Q: What does r²SCAN+rVV10 give for the reaction O-H* + SiCl4 → O-SiCl3* + HCl (first ligand exchange) on amorphous SiO₂ surface with an OH density of 4.1 nm⁻² (1.45 nm² surface cell) (remark: one patch of a glass that a learned potential made)?
A: The lower bound on the transition state's imaginary frequency is 45 cm-1.